Q: What does r2SCAN meta-GGA give for Be_C in 4H-carborundum (at the k site of C, total magnetic moment 2 μ_B for q = 0 and 1 μ_B for q = -1) (remark: the same atoms are lower as another defect; the spin is unsure; such values missed their lab check)?
A: The emission width at 0 K (electron capture at charge 0) is 0.38 eV and the emission width at 0 K (hole capture at charge -1) is 0.38 eV.